Computed values

formula; case; theory; remark; In 1s BE shift (initial state only) vs. mean In BE of the defect-free film [eV]; initial-state In 1s core-level binding energy shift relative to the same atom in the defect-free structure [eV]
amorphous InGaZnO4 of low density (5.53 g/cm³); "In atom (neighbours O at 2.06, 2.13, 2.14, 2.19 and 2.22 Å; nearest metal Ga at 3.00 Å; 3.96 Å from the defect) at an O vacancy (charge +2; the missing O was bonded to 3 In and 1 Ga; nearest metals In at 1.7 Å, Ga at 2.5 Å, In at 2.5 Å, In at 2.6 Å and Zn at 3.0 Å)"; r²SCAN; "not checked against measurements; a learned potential made the glass; includes a lasting rearrangement of the glass; without the cell's charged background, about 0.2 eV higher per unit of positive charge; with the core hole its sign may differ"; 0.25; 0.50